DFT results

formula; space group; case; theory; remark; hole mass (harmonic mean over directions) [m_e]
triclinic O7P4Se; No. 2; under an applied pressure of 6 GPa; rev-vdW-DF2; doubtful; 2.245